First-principles data

A (01-18) slab of Ta2SrN2 in R-3m was studied in r²SCAN, where its work function equals 2.72 eV.

Within r²SCAN, a dilute Cu solute in Hf2AlN MAX phase in P63/mmc is found to have an enthalpy of solution of Cu of 0.67 eV, an enthalpy of dissolution per Cu atom at saturation of 1.16 eV, a volume change per Cu solute atom of -1.6 Å3 and a change in heat of solution ΔH_sol on going from the elemental reference to saturation of 0.49 eV.

A (01-12) slab of Re5WZr3 in R-3 was studied in r²SCAN, where its surface energy σ equals 3.02 J/m2.

Within r2SCAN+rVV10, a (001) slab of ZrIn3Sc2CuNa4S12 in P2_1/m is found to have an IP of 5.93 eV.

Ru2O3 in R-3c was studied in HSE06, where its volume equals 10.3 Å³/atom.

Sn8Ir3Ru in Pm-3m was studied in r²SCAN, where its crystallographic density Dx equals 10.50 g cm⁻³, its energy above the lowest-energy combination of other phases equals 37 meV per atom, its cohesive energy equals 4.71 eV atom⁻¹ and its electronic density of states at the Fermi level N(EF) equals 0.47 per eV per atom.

A (103) slab of CoFe2 in I4/mmm (slab: large) was studied in RPBE, where its E_ads(H) from RPBE equals -0.47 eV, its E_ads(N) from RPBE equals -0.54 eV and its RPBE adsorption energy difference E_ads(H) − E_ads(N) equals 0.07 eV.

Within HSE06, Ru4ZrHfSi2 in P4/mmm is found to have a theoretical smallest valence-to-conduction band separation at the same k-point of 0.89 eV and a theoretical E_gap with SO coupling of 0.84 eV.

Within r2SCAN+rVV10, AgAl(CO3)(OH)2 in Imma is found to have a ΔEf of -1.66 eV atom⁻¹.

Within r²SCAN, a (111) slab of RuSi2 in C2/m is found to have a work function of 4.79 eV.

Sc2WO6 in P312 was studied in r2SCAN+U, where its crystallographic density Dx equals 5.84 g cm⁻³.

Ca2SrBa2Si2N6 in C2/c was studied in r²SCAN, where its shear modulus equals 42 GPa and its elastic modulus equals 108 GPa.